Simulation summary

PBEsol predicts that SnCdPb2Te4 in F222 (remark: doubtful: it relaxed to a cell whose proportions differ from the given one's by over 8%) has a volume of 31 Å³/atom.
SCAN predicts that PtLaSbO6 in P312 (remark: doubtful) has a directional harmonic mean hole mass ⟨1/mh*⟩⁻¹ of 2.163 m₀.
r²SCAN predicts that TaTi3Co12 in Immm (at 4.5 GPa) (remark: doubtful) has an average DOS within approximately ±0.4 eV of the Fermi level of 0.807 states/eV per atom, a spin polarization near the Fermi level of -66.84 % and a largest atomic spin magnetic moment of 1.542 Bohr magnetons.
r²SCAN+SOC predicts that Mo13Ti2Ta in P4/mmm (remark: doubtful) has an average DOS within approximately ±0.4 eV of the Fermi level of 0.560 states/eV per atom.
TM predicts that Ni5PdPtFe in P4/mmm has a magnetic moment of 0.8 μB/atom.
RPA@r²SCAN gives Cu2PdSi in I4/mmm a formation energy per atom of -0.2 eV/atom.
PBEsol gives Ga6P2AsSb3 in P3m1 (under biaxial strain of -1% in the (0001) plane) an elastic strain energy of 2.131 meV per atom and a mean in-plane stress (negative in compression) of -1.423 GPa.
r²SCAN+D3(BJ) gives Zn3SiS2F6 in P-3m1 a calculated band-gap energy of 3.8 eV.
PBEsol gives Sn2Zn2Au2Sc3 in Cm a θD from elastic constants of 281.0 K.
r²SCAN gives NbKO3 in P4mm (under biaxial strain of +1% in the (110) plane) an elastic strain energy of 1.692 meV per atom and a mean in-plane stress (negative in compression) of 2.353 GPa.
GLLB-SC predicts that Rh5Ta4P5 in I-4 (under an applied pressure of 4 GPa) has a calculated lowest direct band-gap energy E_dir of 1.748 eV.
MACE-MPA-0 (machine-learned potential) predicts that AlB3As4 in R3m (+2% uniaxial strain parallel to [1-100]) has an elastic strain energy of 2.276 meV per atom and a longitudinal stress in uniaxial tension (+) or compression (−) of 2.297 GPa.
MACE-MPA-0 (machine-learned potential) gives Ta3PdSi3 in C2/m (remark: without LO-TO splitting) a highest-frequency Γ mode without LO–TO splitting of 460 cm^-1.
MGGAC gives In2SnGeGa2Se6 in Amm2 (under biaxial strain of +1.5% in the (001) plane) an average DOS within approximately ±0.4 eV of the Fermi level of 0.354 states/eV per atom.
HSE06 predicts that Ni6PdW in P4/mmm has a volume of 12 Å³/atom.
rev-vdW-DF2 gives Ga2B2N3P in P3m1 a formation energy per atom of -0.5 eV/atom.